Relaxed structures from a DFT study of Ti(OiPr)4 adsorbed on bare Ti(0001)

They can include metastable forms and reference structures, such as a clean host or a free molecule. Learned potentials proposed many of the starting structures, and made any amorphous part.

A slab (C12H28O4Ti85, net moment 4.7 μB), relaxed in r2SCAN+rVV10 with the first 42 atoms held:
129
Lattice="13.4159 0 0 -6.7079 11.6185 0 0 0 31" pbc="T T F"
Ti 4.472 0 5
Ti 7.347 0.553 5
Ti 10.222 1.107 5
Ti -0.319 1.66 5
Ti 2.555 2.213 5
Ti 5.43 2.766 5
Ti 8.305 3.32 5
Ti -2.236 3.873 5
Ti 0.639 4.426 5
Ti 3.514 4.979 5
Ti 6.388 5.533 5
Ti 9.263 6.086 5
Ti -1.278 6.639 5
Ti 1.597 7.192 5
Ti 4.472 7.746 5
Ti 7.347 8.299 5
Ti -3.194 8.852 5
Ti -0.319 9.405 5
Ti 2.555 9.959 5
Ti 5.43 10.512 5
Ti -5.111 11.065 5
Ti 8.944 0 7.313
Ti 11.819 0.553 7.313
Ti 1.278 1.107 7.313
Ti 4.152 1.66 7.313
Ti 7.027 2.213 7.313
Ti 9.902 2.766 7.313
Ti -0.639 3.32 7.313
Ti 2.236 3.873 7.313
Ti 5.111 4.426 7.313
Ti 7.986 4.979 7.313
Ti -2.555 5.533 7.313
Ti 0.319 6.086 7.313
Ti 3.194 6.639 7.313
Ti 6.069 7.192 7.313
Ti -4.472 7.746 7.313
Ti -1.597 8.299 7.313
Ti 1.278 8.852 7.313
Ti 4.152 9.405 7.313
Ti 7.027 9.959 7.313
Ti -3.514 10.512 7.313
Ti -0.639 11.065 7.313
Ti 4.614 0.114 9.601
Ti -3.151 8.656 9.612
Ti -5.297 11.142 9.626
Ti 0.547 4.482 9.74
Ti 3.532 5.008 9.708
Ti 6.393 5.5 9.749
Ti 1.627 7.145 9.734
Ti 4.458 7.745 9.749
Ti 2.618 9.983 9.737
Ti 7.342 0.45 9.774
Ti 10.171 1.122 9.761
Ti -0.203 1.726 9.791
Ti 2.571 2.067 9.818
Ti 5.348 2.772 9.764
Ti 8.33 3.335 9.784
Ti 11.193 3.794 9.762
Ti 9.166 6.118 9.755
Ti -1.209 6.75 9.78
Ti 7.472 8.41 9.771
Ti -0.465 9.442 9.824
Ti 5.471 10.418 9.752
Ti -3.507 10.518 11.345
Ti 11.844 0.554 11.818
Ti 2.206 3.895 11.792
Ti -2.532 5.537 11.797
Ti 1.283 8.852 11.822
Ti 6.992 2.178 11.886
Ti 5.081 4.423 11.927
Ti 6.149 7.251 11.866
Ti 9.903 2.762 12.003
Ti -0.573 3.302 11.981
Ti 7.971 5.005 11.967
Ti 0.301 6.162 11.975
Ti 3.217 6.645 11.973
Ti 4.209 9.402 11.96
Ti 2.205 11.59 11.953
Ti 4.113 1.529 12.121
Ti -4.373 7.873 12.115
Ti 7.16 10.037 12.151
Ti -0.756 11.038 12.167
Ti 1.421 0.946 12.314
Ti -1.738 8.44 12.299
Ti -3.49 10.524 13.716
O 3.156 1.069 13.884
O -3.424 8.375 13.88
O -1.414 10.196 13.92
O -5.56 10.875 13.907
H 3.965 2.944 14.093
H 9.204 6.493 14.105
H 5.176 10.89 14.442
H 1.267 10.189 14.457
H 1.536 3.069 14.593
H -1.784 6.399 14.616
C 3.499 2.182 14.763
C -3.757 7.266 14.769
H 0.307 0.832 14.915
H -0.569 8.633 14.94
C -0.74 9.707 15.109
C -6.233 11.376 15.094
H 5.371 1.278 15.31
H 7.775 8.158 15.3
C 0.601 10.38 15.307
C 5.84 10.707 15.295
C 2.274 2.83 15.369
C -2.528 6.637 15.387
H 5.955 9.627 15.411
H 0.485 11.461 15.412
C 4.538 1.796 15.788
H 2.561 3.769 15.848
C 8.613 7.655 15.787
H -2.808 5.699 15.872
H 1.807 2.189 16.118
H -2.072 7.289 16.133
H -4.34 11.579 16.135
H -2.633 9.508 16.152
H 1.084 9.988 16.206
H 5.356 11.108 16.189
H 4.929 2.7 16.26
H 8.231 6.754 16.271
C -1.625 9.889 16.328
C -5.348 11.199 16.313
H 4.112 1.168 16.573
H -4.385 8.299 16.564
H -5.288 10.148 16.592
H -1.687 10.94 16.605
H 0.944 0.129 17.161
H -1.21 9.342 17.178

A slab (C12H28O4Ti85, net moment 5.8 μB), relaxed in r2SCAN+rVV10 with the first 42 atoms held:
129
Lattice="13.4159 0 0 -6.7079 11.6185 0 0 0 31" pbc="T T F"
Ti 4.472 0 5
Ti 7.347 0.553 5
Ti 10.222 1.107 5
Ti -0.319 1.66 5
Ti 2.555 2.213 5
Ti 5.43 2.766 5
Ti 8.305 3.32 5
Ti -2.236 3.873 5
Ti 0.639 4.426 5
Ti 3.514 4.979 5
Ti 6.388 5.533 5
Ti 9.263 6.086 5
Ti -1.278 6.639 5
Ti 1.597 7.192 5
Ti 4.472 7.746 5
Ti 7.347 8.299 5
Ti -3.194 8.852 5
Ti -0.319 9.405 5
Ti 2.555 9.959 5
Ti 5.43 10.512 5
Ti -5.111 11.065 5
Ti 8.944 0 7.313
Ti 11.819 0.553 7.313
Ti 1.278 1.107 7.313
Ti 4.152 1.66 7.313
Ti 7.027 2.213 7.313
Ti 9.902 2.766 7.313
Ti -0.639 3.32 7.313
Ti 2.236 3.873 7.313
Ti 5.111 4.426 7.313
Ti 7.986 4.979 7.313
Ti -2.555 5.533 7.313
Ti 0.319 6.086 7.313
Ti 3.194 6.639 7.313
Ti 6.069 7.192 7.313
Ti -4.472 7.746 7.313
Ti -1.597 8.299 7.313
Ti 1.278 8.852 7.313
Ti 4.152 9.405 7.313
Ti 7.027 9.959 7.313
Ti -3.514 10.512 7.313
Ti -0.639 11.065 7.313
Ti 6.416 5.394 9.622
Ti 7.307 0.509 9.728
Ti 10.206 1.123 9.748
Ti -0.347 1.687 9.733
Ti 2.577 2.242 9.741
Ti -2.237 3.894 9.75
Ti 4.35 7.819 9.674
Ti 7.474 8.419 9.685
Ti 4.463 0 9.788
Ti 5.406 2.809 9.797
Ti 8.356 3.338 9.787
Ti 0.662 4.428 9.78
Ti 3.624 5.051 9.785
Ti 9.156 6.165 9.792
Ti -1.236 6.64 9.754
Ti 1.617 7.133 9.791
Ti -3.23 8.781 9.801
Ti -0.345 9.408 9.787
Ti 2.61 9.983 9.784
Ti 5.449 10.413 9.775
Ti -5.183 11.114 9.766
Ti 6.095 7.196 11.548
Ti 8.904 0.034 11.899
Ti 11.855 0.505 11.921
Ti 1.302 1.208 11.909
Ti 7.051 2.135 11.888
Ti 2.32 3.948 11.931
Ti -2.616 5.572 11.887
Ti 1.303 8.833 11.931
Ti -3.585 10.478 11.923
Ti 4.149 1.681 11.964
Ti 9.959 2.776 11.965
Ti -0.64 3.337 11.96
Ti 7.914 5.018 12.004
Ti 0.317 6.09 12
Ti 3.297 6.675 12.026
Ti -1.67 8.277 11.957
Ti -0.665 11.054 11.994
Ti 5.189 4.534 12.095
Ti 4.216 9.388 12.126
Ti 6.996 9.906 12.063
Ti 8.76 7.69 12.397
O 5.413 10.644 13.312
O 6.639 4.694 13.726
Ti 6.365 6.701 14.041
H 6.82 2.693 14.197
O 8.229 7.346 14.326
H 12.558 0.559 14.603
H 10.137 0.176 14.745
C 6.796 3.653 14.748
H -2.712 8.366 14.684
C 5.483 11.141 14.684
H 8.937 3.911 14.776
H 2.863 5.612 14.865
H -5.952 10.341 14.938
H 4.673 3.512 15.078
H 3.338 8.044 15.166
O 5.076 6.988 15.29
H 3.683 10.137 15.321
C 4.105 11.143 15.307
C 6.492 10.313 15.442
C 8.106 3.815 15.483
H 9.568 6.339 15.496
C 9.029 7.294 15.535
H 6.153 9.277 15.5
H -3.878 9.394 15.531
C -3.378 8.423 15.551
C 5.592 3.635 15.658
C 3.807 7.3 15.831
C 2.915 6.072 15.858
H 8.286 2.935 16.104
H 8.087 4.692 16.132
H 5.524 4.567 16.223
H 1.9 6.348 16.153
H 4.162 11.511 16.334
H 5.673 2.801 16.358
H -2.765 8.362 16.453
H 6.621 10.7 16.455
H 3.294 5.329 16.563
H 7.336 6.6 16.728
C 8.142 7.337 16.766
H 7.685 8.321 16.878
C 3.987 7.894 17.219
H 4.632 8.772 17.192
H 3.022 8.187 17.638
H 8.741 7.135 17.656
H 4.441 7.153 17.883

A slab (C12H28O4Ti85, net moment 6.8 μB), relaxed in r2SCAN+rVV10 with the first 42 atoms held:
129
Lattice="13.4159 0 0 -6.7079 11.6185 0 0 0 31" pbc="T T F"
Ti 4.472 0 5
Ti 7.347 0.553 5
Ti 10.222 1.107 5
Ti -0.319 1.66 5
Ti 2.555 2.213 5
Ti 5.43 2.766 5
Ti 8.305 3.32 5
Ti -2.236 3.873 5
Ti 0.639 4.426 5
Ti 3.514 4.979 5
Ti 6.388 5.533 5
Ti 9.263 6.086 5
Ti -1.278 6.639 5
Ti 1.597 7.192 5
Ti 4.472 7.746 5
Ti 7.347 8.299 5
Ti -3.194 8.852 5
Ti -0.319 9.405 5
Ti 2.555 9.959 5
Ti 5.43 10.512 5
Ti -5.111 11.065 5
Ti 8.944 0 7.313
Ti 11.819 0.553 7.313
Ti 1.278 1.107 7.313
Ti 4.152 1.66 7.313
Ti 7.027 2.213 7.313
Ti 9.902 2.766 7.313
Ti -0.639 3.32 7.313
Ti 2.236 3.873 7.313
Ti 5.111 4.426 7.313
Ti 7.986 4.979 7.313
Ti -2.555 5.533 7.313
Ti 0.319 6.086 7.313
Ti 3.194 6.639 7.313
Ti 6.069 7.192 7.313
Ti -4.472 7.746 7.313
Ti -1.597 8.299 7.313
Ti 1.278 8.852 7.313
Ti 4.152 9.405 7.313
Ti 7.027 9.959 7.313
Ti -3.514 10.512 7.313
Ti -0.639 11.065 7.313
Ti 7.273 0.605 9.732
Ti 10.291 1.156 9.672
Ti 3.461 4.971 9.742
Ti 6.391 5.505 9.737
Ti 4.482 7.696 9.685
Ti -3.216 8.874 9.741
Ti 2.611 9.871 9.708
Ti 5.454 10.512 9.732
Ti -0.277 1.645 9.771
Ti 2.55 2.22 9.759
Ti 5.463 2.802 9.758
Ti 11.125 3.835 9.767
Ti 0.587 4.421 9.776
Ti 9.24 6.109 9.751
Ti -1.314 6.61 9.753
Ti 1.536 7.243 9.755
Ti 7.364 8.335 9.755
Ti -0.229 9.516 9.833
Ti -5.046 11.117 9.79
Ti -2.154 11.555 9.804
Ti 8.355 3.267 9.869
Ti 2.268 11.591 11.745
Ti 11.774 0.502 11.926
Ti 4.123 1.633 11.901
Ti 5.068 4.469 11.922
Ti 0.329 6.118 11.929
Ti 3.168 6.672 11.89
Ti 6.081 7.23 11.864
Ti -1.58 8.312 11.875
Ti 4.254 9.331 11.879
Ti 7.078 10.008 11.947
Ti 1.264 1.137 12.006
Ti -0.761 3.278 12.005
Ti 2.176 3.874 11.951
Ti 7.953 4.998 11.971
Ti -2.607 5.412 11.985
Ti -4.435 7.74 11.961
Ti 1.331 8.908 12.021
Ti -3.451 10.505 11.985
Ti 6.941 2.224 12.114
Ti -0.532 11.154 12.201
Ti 9.867 2.609 12.277
H 10.104 0.671 13.076
O 6.61 3.981 13.219
O 1.179 10.603 13.496
C -2.104 3.928 13.851
H 1.658 8.599 14.02
H -1.046 3.754 14.147
H -2.225 5.016 14.071
Ti 8.178 0.999 14.184
O 9.295 2.632 14.207
H 5.608 5.422 14.284
C 6.17 4.498 14.525
C 1.424 9.579 14.531
H 4.342 3.344 14.61
H -0.675 9.14 14.716
H 3.516 10.106 14.685
H 8.056 5.518 14.812
H 11.683 1.416 14.944
C 10.435 3.183 14.888
C 5.25 3.511 15.2
H 5.756 2.555 15.332
C 2.66 9.911 15.338
C 7.371 4.865 15.366
C 0.182 9.361 15.359
C 11.187 2.1 15.639
H 10.035 3.903 15.613
H 7.902 3.964 15.668
O 7.461 0.957 15.876
H 0.334 8.508 16.024
H 2.908 9.063 15.98
H -0.036 10.246 15.952
H 2.487 10.785 15.972
H 4.953 3.904 16.176
H 10.501 1.528 16.268
H -1.465 2.548 16.279
H 7.04 5.404 16.256
H -1.51 11.537 16.74
C 7.12 0.805 17.233
H 5.109 1.611 17.223
C 5.613 0.665 17.418
H 0.89 11.497 17.594
H 7.195 2.901 17.726
H 8.749 2.068 17.892
C 7.673 1.97 18.04
H 5.389 0.365 18.444
H 7.48 1.827 19.106

A slab (C12H28O4Ti85, net moment 5.4 μB), relaxed in r2SCAN+rVV10 with the first 42 atoms held:
129
Lattice="13.4159 0 0 -6.7079 11.6185 0 0 0 31" pbc="T T F"
Ti 4.472 0 5
Ti 7.347 0.553 5
Ti 10.222 1.107 5
Ti -0.319 1.66 5
Ti 2.555 2.213 5
Ti 5.43 2.766 5
Ti 8.305 3.32 5
Ti -2.236 3.873 5
Ti 0.639 4.426 5
Ti 3.514 4.979 5
Ti 6.388 5.533 5
Ti 9.263 6.086 5
Ti -1.278 6.639 5
Ti 1.597 7.192 5
Ti 4.472 7.746 5
Ti 7.347 8.299 5
Ti -3.194 8.852 5
Ti -0.319 9.405 5
Ti 2.555 9.959 5
Ti 5.43 10.512 5
Ti -5.111 11.065 5
Ti 8.944 0 7.313
Ti 11.819 0.553 7.313
Ti 1.278 1.107 7.313
Ti 4.152 1.66 7.313
Ti 7.027 2.213 7.313
Ti 9.902 2.766 7.313
Ti -0.639 3.32 7.313
Ti 2.236 3.873 7.313
Ti 5.111 4.426 7.313
Ti 7.986 4.979 7.313
Ti -2.555 5.533 7.313
Ti 0.319 6.086 7.313
Ti 3.194 6.639 7.313
Ti 6.069 7.192 7.313
Ti -4.472 7.746 7.313
Ti -1.597 8.299 7.313
Ti 1.278 8.852 7.313
Ti 4.152 9.405 7.313
Ti 7.027 9.959 7.313
Ti -3.514 10.512 7.313
Ti -0.639 11.065 7.313
Ti 10.343 1.186 9.624
Ti 2.592 9.801 9.649
Ti 7.207 0.639 9.674
Ti 2.509 2.227 9.744
Ti 11.113 3.852 9.745
Ti 6.325 5.57 9.732
Ti 9.249 6.114 9.697
Ti -3.162 8.835 9.749
Ti -0.296 1.598 9.777
Ti 5.539 2.821 9.789
Ti 8.328 3.204 9.812
Ti 0.626 4.46 9.784
Ti 3.517 4.902 9.759
Ti -1.244 6.644 9.799
Ti 1.526 7.203 9.794
Ti 4.535 7.779 9.752
Ti 7.366 8.299 9.774
Ti -0.237 9.53 9.84
Ti 5.356 10.539 9.784
Ti -5.07 11.073 9.776
Ti -2.197 11.568 9.767
Ti 2.261 11.585 11.509
Ti 4.137 1.706 11.832
Ti 7.962 5.004 11.823
Ti 3.244 6.625 11.845
Ti -0.695 3.287 11.911
Ti -2.614 5.487 11.868
Ti 7.007 9.991 11.925
Ti 11.712 0.54 12.009
Ti 1.273 1.101 11.981
Ti 2.21 3.87 11.981
Ti 5.15 4.428 11.97
Ti 0.319 6.09 12.031
Ti 6.098 7.211 11.987
Ti -4.42 7.758 11.952
Ti -1.534 8.342 11.977
Ti 4.106 9.423 12.018
Ti -3.452 10.496 11.952
Ti 9.825 2.6 12.119
Ti 1.317 8.897 12.069
Ti -0.495 11.205 12.175
Ti 7.09 2.17 12.286
O 0.029 7.739 13.256
O 6.682 0.596 13.947
O 8.774 2.413 13.901
Ti 8.73 0.376 13.979
H 3.947 0.941 14.323
H 9.506 4.269 14.347
H -0.019 6.276 14.697
C 0.013 7.379 14.67
H 2.164 7.442 14.843
H -2.136 7.571 14.801
H 5.567 11.238 14.824
C 9.107 3.415 14.921
H 7.089 4.176 14.962
H -2.232 11.026 15.029
C 4.526 0.494 15.14
C 5.957 0.981 15.158
H 5.951 2.076 15.169
H 11.067 2.583 15.241
C -1.239 7.929 15.315
C 1.281 7.867 15.33
H -1.23 9.021 15.274
H 1.349 8.958 15.271
H 3.986 9.395 15.339
O 2.949 11.15 15.285
C 7.876 3.881 15.664
C 10.194 2.882 15.826
C 3.926 10.339 15.904
C 5.28 11.024 15.859
H 4.034 0.775 16.074
H 7.495 3.11 16.335
H 8.131 4.757 16.264
H 6.05 10.383 16.294
H 11.958 0.346 16.415
C 6.693 0.452 16.374
H 7.725 0.806 16.43
H 9.847 2.015 16.395
H -1.291 7.619 16.361
H 1.292 7.573 16.383
H 0.011 10.978 16.36
H 10.499 3.659 16.53
H 6.183 0.773 17.284
C 3.491 10.049 17.332
H 2.502 9.589 17.35
H 4.197 9.374 17.821
H 3.449 10.979 17.904

A slab (Ti84, net moment 4.8 μB), relaxed in r2SCAN+rVV10 with the first 42 atoms held:
84
Lattice="13.4159 0 0 -6.7079 11.6185 0 0 0 24" pbc="T T F"
Ti 4.472 0 5
Ti 7.347 0.553 5
Ti 10.222 1.107 5
Ti -0.319 1.66 5
Ti 2.555 2.213 5
Ti 5.43 2.766 5
Ti 8.305 3.32 5
Ti -2.236 3.873 5
Ti 0.639 4.426 5
Ti 3.514 4.979 5
Ti 6.388 5.533 5
Ti 9.263 6.086 5
Ti -1.278 6.639 5
Ti 1.597 7.192 5
Ti 4.472 7.746 5
Ti 7.347 8.299 5
Ti -3.194 8.852 5
Ti -0.319 9.405 5
Ti 2.555 9.959 5
Ti 5.43 10.512 5
Ti -5.111 11.065 5
Ti 8.944 0 7.313
Ti 11.819 0.553 7.313
Ti 1.278 1.107 7.313
Ti 4.152 1.66 7.313
Ti 7.027 2.213 7.313
Ti 9.902 2.766 7.313
Ti -0.639 3.32 7.313
Ti 2.236 3.873 7.313
Ti 5.111 4.426 7.313
Ti 7.986 4.979 7.313
Ti -2.555 5.533 7.313
Ti 0.319 6.086 7.313
Ti 3.194 6.639 7.313
Ti 6.069 7.192 7.313
Ti -4.472 7.746 7.313
Ti -1.597 8.299 7.313
Ti 1.278 8.852 7.313
Ti 4.152 9.405 7.313
Ti 7.027 9.959 7.313
Ti -3.514 10.512 7.313
Ti -0.639 11.065 7.313
Ti 4.519 0.037 9.733
Ti -3.177 8.795 9.732
Ti -5.162 11.084 9.732
Ti 7.359 0.541 9.777
Ti 10.237 1.107 9.776
Ti -0.307 1.674 9.777
Ti 2.569 2.176 9.76
Ti 5.42 2.776 9.781
Ti 8.301 3.312 9.775
Ti -2.237 3.885 9.776
Ti 0.642 4.423 9.767
Ti 3.526 4.98 9.766
Ti 6.397 5.533 9.768
Ti 9.251 6.086 9.777
Ti -1.256 6.648 9.78
Ti 1.6 7.187 9.767
Ti 4.474 7.752 9.767
Ti 7.378 8.325 9.761
Ti -0.35 9.418 9.761
Ti 2.558 9.962 9.768
Ti 5.432 10.496 9.78
Ti -3.511 10.511 11.793
Ti 2.25 3.852 11.941
Ti 6.09 7.211 11.942
Ti 1.26 8.856 11.942
Ti 8.958 0.012 11.974
Ti 11.852 0.547 11.963
Ti 1.299 1.118 11.981
Ti 4.141 1.661 11.984
Ti 7.011 2.195 11.965
Ti 9.905 2.769 11.972
Ti -0.65 3.324 11.974
Ti 5.129 4.438 11.976
Ti 7.995 4.968 11.975
Ti -2.557 5.566 11.964
Ti 0.328 6.071 11.975
Ti 3.2 6.64 11.967
Ti 8.932 7.758 11.982
Ti -1.583 8.315 11.985
Ti 4.142 9.412 11.976
Ti 7.038 9.946 11.985
Ti -0.634 11.05 11.982

The free adsorbate (C12H28O4Ti), relaxed in r2SCAN+rVV10:
45
C12H28O4Ti
Ti -0.006 -0.002 -0.224
C 3.529 -0.12 0.164
C 2.645 -0.951 1.079
C 2.944 -0.702 2.547
O 1.284 -0.675 0.837
H 3.28 -0.299 -0.884
H 3.385 0.942 0.369
H 4.581 -0.366 0.319
H 2.804 -2.017 0.858
H 2.792 0.353 2.785
H 2.281 -1.295 3.177
H 3.977 -0.967 2.78
C -0.606 3.356 -1.125
C 0.651 2.669 -1.636
C 1.916 3.322 -1.105
O 0.644 1.305 -1.282
H -1.497 2.86 -1.514
H -0.638 3.314 -0.034
H -0.627 4.402 -1.437
H 0.661 2.714 -2.734
H 2.799 2.798 -1.472
H 1.974 4.366 -1.421
H 1.922 3.289 -0.013
C -2.969 0.768 2.529
C -2.672 0.949 1.05
C -3.55 0.069 0.175
O -1.309 0.672 0.821
H -4.004 1.033 2.749
H -2.807 -0.273 2.816
H -2.311 1.396 3.129
H -2.839 2.002 0.78
H -3.397 -0.981 0.431
H -3.301 0.201 -0.879
H -4.604 0.314 0.32
C -1.887 -3.344 -1.112
C -0.636 -2.671 -1.65
C 0.634 -3.344 -1.154
O -0.643 -1.309 -1.289
H -1.935 -4.386 -1.433
H -2.78 -2.829 -1.467
H -1.883 -3.318 -0.019
H -0.655 -2.711 -2.748
H 0.667 -4.388 -1.474
H 1.515 -2.833 -1.545
H 0.673 -3.31 -0.063

A slab (C12H28O4Ti85, net moment 11.4 μB), relaxed in rev-vdW-DF2 with the first 42 atoms held:
129
Lattice="13.3675 0 0 -6.6838 11.5766 0 0 0 30.8884" pbc="T T F"
Ti 4.456 0 4.982
Ti 7.321 0.551 4.982
Ti 10.185 1.103 4.982
Ti -0.318 1.654 4.982
Ti 2.546 2.205 4.982
Ti 5.41 2.756 4.982
Ti 8.275 3.308 4.982
Ti -2.228 3.859 4.982
Ti 0.637 4.41 4.982
Ti 3.501 4.961 4.982
Ti 6.365 5.513 4.982
Ti 9.23 6.064 4.982
Ti -1.273 6.615 4.982
Ti 1.591 7.166 4.982
Ti 4.456 7.718 4.982
Ti 7.321 8.269 4.982
Ti -3.183 8.82 4.982
Ti -0.318 9.371 4.982
Ti 2.546 9.923 4.982
Ti 5.411 10.474 4.982
Ti -5.093 11.025 4.982
Ti 8.912 0 7.287
Ti 11.777 0.551 7.287
Ti 1.273 1.103 7.287
Ti 4.137 1.654 7.287
Ti 7.002 2.205 7.287
Ti 9.866 2.756 7.287
Ti -0.637 3.308 7.287
Ti 2.228 3.859 7.287
Ti 5.093 4.41 7.287
Ti 7.957 4.961 7.287
Ti -2.546 5.513 7.287
Ti 0.318 6.064 7.287
Ti 3.183 6.615 7.287
Ti 6.047 7.166 7.287
Ti -4.456 7.718 7.287
Ti -1.591 8.269 7.287
Ti 1.273 8.82 7.287
Ti 4.137 9.371 7.287
Ti 7.002 9.923 7.287
Ti -3.501 10.474 7.287
Ti -0.637 11.025 7.287
Ti 4.601 0.128 9.543
Ti 6.389 5.454 9.643
Ti -3.141 8.626 9.558
Ti -5.293 11.103 9.57
Ti 7.321 0.419 9.708
Ti 10.094 1.119 9.659
Ti -0.19 1.728 9.722
Ti 2.56 2.055 9.75
Ti 5.307 2.787 9.704
Ti 8.34 3.343 9.677
Ti 11.155 3.732 9.657
Ti 0.508 4.475 9.658
Ti 3.526 5.001 9.652
Ti 9.123 6.101 9.701
Ti -1.189 6.743 9.702
Ti 1.627 7.106 9.664
Ti 4.407 7.701 9.669
Ti 7.442 8.376 9.701
Ti -0.474 9.412 9.726
Ti 2.607 9.969 9.652
Ti 5.435 10.344 9.679
Ti -3.5 10.49 11.302
Ti 11.804 0.542 11.689
Ti 6.995 2.178 11.743
Ti 2.175 3.881 11.691
Ti -2.476 5.511 11.668
Ti 6.085 7.2 11.731
Ti 1.24 8.835 11.709
Ti 5.075 4.458 11.836
Ti 9.885 2.752 11.893
Ti -0.571 3.284 11.893
Ti 7.917 4.954 11.858
Ti 0.289 6.165 11.891
Ti 3.178 6.611 11.911
Ti 4.149 9.342 11.852
Ti 2.219 11.556 11.87
Ti 4.116 1.508 12.066
Ti -4.369 7.863 12.062
Ti 7.117 10.041 12.121
Ti -0.75 10.982 12.128
Ti 1.424 0.97 12.286
Ti -1.732 8.389 12.262
Ti -3.48 10.488 13.698
O 3.157 1.061 13.846
O -3.408 8.354 13.836
O -1.407 10.201 13.904
O -5.549 10.825 13.892
H 4.009 2.939 13.978
H 9.14 6.459 13.964
H 1.29 10.11 14.393
H 5.125 10.902 14.382
H 1.584 3.108 14.545
H -1.814 6.324 14.566
C 3.547 2.193 14.69
C -3.789 7.216 14.68
H 0.306 0.868 14.863
H -0.577 8.577 14.861
C -0.724 9.657 15.076
C -6.23 11.363 15.07
H 5.443 1.283 15.198
H 7.66 8.099 15.156
C 2.346 2.881 15.312
C -2.586 6.551 15.323
C 0.641 10.293 15.269
C 5.773 10.724 15.259
H 5.864 9.636 15.407
H 0.556 11.381 15.414
C 4.616 1.812 15.693
C 8.49 7.588 15.666
H 2.661 3.839 15.752
H -2.896 5.594 15.769
H 1.892 2.266 16.103
H 8.091 6.672 16.126
H -2.15 7.179 16.113
H 1.136 9.853 16.149
H 5.275 11.162 16.138
H -4.337 11.554 16.14
H 5.025 2.726 16.15
H -2.615 9.457 16.15
C -1.588 9.814 16.32
C -5.362 11.193 16.308
H 4.203 1.187 16.499
H -4.484 8.228 16.47
H -5.324 10.141 16.617
H -1.624 10.862 16.643
H 0.899 0.197 17.143
H -1.165 9.222 17.146

A slab (C12H28O4Ti85), relaxed in vdW-DF2 with the first 42 atoms held:
129
Lattice="13.6305 0 0 -6.8152 11.8044 0 0 0 31.496" pbc="T T F"
Ti 4.544 0 5.08
Ti 7.465 0.562 5.08
Ti 10.386 1.125 5.08
Ti -0.324 1.687 5.08
Ti 2.596 2.248 5.08
Ti 5.517 2.81 5.08
Ti 8.438 3.373 5.08
Ti -2.272 3.935 5.08
Ti 0.649 4.497 5.08
Ti 3.57 5.059 5.08
Ti 6.49 5.622 5.08
Ti 9.411 6.183 5.08
Ti -1.298 6.745 5.08
Ti 1.623 7.307 5.08
Ti 4.544 7.87 5.08
Ti 7.465 8.432 5.08
Ti -3.245 8.994 5.08
Ti -0.324 9.556 5.08
Ti 2.596 10.118 5.08
Ti 5.517 10.68 5.08
Ti -5.193 11.242 5.08
Ti 9.087 0 7.43
Ti 12.008 0.562 7.43
Ti 1.298 1.125 7.43
Ti 4.218 1.687 7.43
Ti 7.139 2.248 7.43
Ti 10.06 2.81 7.43
Ti -0.649 3.373 7.43
Ti 2.272 3.935 7.43
Ti 5.193 4.497 7.43
Ti 8.114 5.059 7.43
Ti -2.596 5.622 7.43
Ti 0.324 6.183 7.43
Ti 3.245 6.745 7.43
Ti 6.166 7.307 7.43
Ti -4.544 7.87 7.43
Ti -1.623 8.432 7.43
Ti 1.298 8.994 7.43
Ti 4.218 9.556 7.43
Ti 7.139 10.118 7.43
Ti -3.57 10.68 7.43
Ti -0.649 11.242 7.43
Ti -3.2 8.816 9.738
Ti 4.68 0.134 9.804
Ti 11.309 3.836 9.775
Ti 3.548 5.134 9.829
Ti 6.534 5.659 9.828
Ti 4.529 7.861 9.85
Ti -5.343 11.302 9.784
Ti 7.456 0.456 9.923
Ti 10.327 1.092 9.899
Ti -0.284 1.734 9.858
Ti 2.603 2.141 9.891
Ti 5.424 2.876 9.881
Ti 8.426 3.364 9.882
Ti 0.584 4.505 9.878
Ti 9.355 6.197 9.892
Ti -1.232 6.791 9.913
Ti 1.626 7.316 9.864
Ti 7.567 8.545 9.898
Ti -0.442 9.634 9.903
Ti 2.649 10.143 9.858
Ti 5.595 10.594 9.934
Ti -3.559 10.662 11.686
Ti -2.568 5.497 11.946
Ti 12.076 0.514 12.028
Ti 7.039 2.179 12.026
Ti -0.759 3.399 12.029
Ti 2.36 3.934 12.03
Ti 5.204 4.62 12.016
Ti 6.216 7.414 12.002
Ti 1.233 9.068 12.009
Ti 10.047 2.794 12.087
Ti 8.07 5.03 12.086
Ti 0.41 6.189 12.096
Ti 3.241 6.786 12.107
Ti 4.265 9.544 12.085
Ti 2.2 11.741 12.119
Ti 1.295 1.034 12.172
Ti 4.203 1.664 12.194
Ti -4.498 7.938 12.167
Ti -1.66 8.512 12.179
Ti 7.381 10.151 12.628
Ti -0.872 11.214 12.658
O 2.415 2.371 13.444
O -3.048 8.12 13.905
Ti -3.478 10.153 14.159
H -2.826 6.1 14.352
O -5.492 10.227 14.581
O -1.609 10.915 14.592
C 2.393 2.81 14.874
H 2.593 3.889 14.853
C -2.871 7.035 14.932
H 0.244 3.143 14.952
H -0.716 7.334 15.002
H 7.633 0.266 15.117
H 5.805 8.947 15.136
H 4.492 2.347 15.169
H 8.622 6.849 15.266
H 0.736 1.513 15.434
C 1.01 2.569 15.481
H 3.39 1.031 15.607
C 3.525 2.114 15.624
H 6.638 11.256 15.564
C -1.552 7.189 15.691
C 9.539 6.959 15.849
H -0.223 9.903 15.754
C 7.288 10.403 15.787
C -0.814 10.821 15.843
C 6.953 0.211 15.97
H 6.399 1.151 16.028
C 6.41 9.167 16.018
H -1.363 6.274 16.262
H 7.014 8.289 16.251
H -1.585 8.024 16.392
H 1.005 2.886 16.529
H 9.632 6.089 16.505
H -4.172 7.851 16.476
H 3.55 2.444 16.667
H -4.861 11.614 16.839
H 7.556 0.104 16.877
H 5.732 9.355 16.856
H -2.465 9.907 16.956
C -5.485 10.735 17.013
C -1.739 10.717 17.064
H -2.283 11.65 17.225
H -4.841 9.894 17.283
H -6.132 10.949 17.867
H -1.147 10.511 17.96
